DFT results

formula; space group; method; volume [Å³/atom]
cubic CaSmAl4; F-43m, cubic; r2SCAN; 21.0
CaMg6MnO8; P4/mmm; r2SCAN+U; 10.2